Calculated properties

- Sc3AlIn2N6 (space group Pmm2): r2SCAN (remark: doubtful: the cell and its end members may not have kept one structure) mixing energy relative to ScInN2 and ScAlN2 in the Pmm2 structure 47.44 meV/atom